Simulation summary

| Formula | Space group | System | Functional | Remark | Result |
|---|---|---|---|---|---|
| TaSi2 | P6222 | N migration by the interstitial mechanism, in the slowest direction, along [001] | RPBE + harmonic transition-state theory on rescaled r2SCAN geometries and vibrations | not checked against measurements; a lower path may have been missed | log10 diffusivity (m²/s, T = 100 °C) -19.1; log10 diffusivity (m²/s, T = 400 °C) -13.2; log10 diffusivity (m²/s, T = 800 °C) -10.5; diffusion E$_a$ (local Arrhenius slope, 400 °C) 0.98 eV; log10 of the diffusion pre-exponential factor D$_0$ (m²/s) at 400 °C -5.9 |
| B4 zinc oxide | - | pair made of a copper-for-zinc substitution and a sodium-for-zinc substitution, charge -1, spin 1/2, about Cs symmetry, nucleus: Cu with 4 O at 1.86 to 2.00 Å, part of the defect and with the most spin | r2SCAN on HSE06 geometries | not checked against measurements | C$_Q$(⁶³Cu) 98.5 MHz |
| Al3 Os2 | I4/mmm | pair made of an oxygen interstitial defect and an aluminum monovacancy, Al(2a) vacancy | PBEsol + defect scattering theory | not checked against measurements; only metastable, as the same atoms are lower as a pair | direction-averaged residual resistivity per atomic percent in the dilute limit 60.1 μΩ cm per at.% |
| β-Si3N4(0001) with 6.0 Si-H and 6.0 NH per nm² | - | O atom (in HO2; bonded to H and O; donating an H bond to N) of reacted O2 (turned into HO2 (with H from the slab, on Si)), θ = 0.67 nm⁻² | HSE06 ΔSCF on r2SCAN+rVV10 geometries | its lab check passed, but had no case like this; other products may be lower; less sure, as electrons probably drifted into a level that the hole pulls down | O 1s binding energy (referenced to the vacuum level of the adsorbate-free surface, calibrated to one measured line) 537.63 eV |